O vacancy capturing one H in amorphous In-Y-O (In:Y = 5:1)
functional: DD-PBE0
remark: a learned potential made the glass; not checked against measurements; in r2SCAN it would probably ionise first at some sites
site-to-site standard deviation of the minimum single-hop barrier from metal-bound H to a hydroxyl, q = +1: 0.39 eV
SD over sites of the lowest one-hop barrier, H moving among the metal atoms, q = +1: 0.74 eV

F on O's site in amorphous In-Ga-Zn oxide (In:Ga:Zn = 1:1:4)
functional: DFT-r2SCAN
remark: a learned potential made the glass; not checked against measurements; a lower hop is often missed; one hop doesn't show how mobile it is
standard deviation over sites of the lowest single-hop barrier for F migration, charge +1: 0.62 eV

V_O containing one H in amorphous In_4Ga_1Sn_1O_x
functional: DFT-r2SCAN
remark: a learned potential made the glass; not checked against measurements; in r2SCAN it would probably ionise first at some sites
site-to-site standard deviation of the minimum single-hop barrier from metal-bound H to a hydroxyl, q = +1: 0.26 eV
SD over sites of the lowest one-hop barrier, H moving among the metal atoms, q = +1: 0.48 eV

oxygen interstitial (O_i) in a-In-Ga-Zn-O with In:Ga:Zn = 3:2:1
functional: DFT-r2SCAN
remark: a learned potential made the glass; not checked against measurements; it may sooner change its charge at most sites; a lower hop is often missed
standard deviation over sites of the lowest single-hop barrier (charge 0, the O-O bond passes to another pair of O): 0.25 eV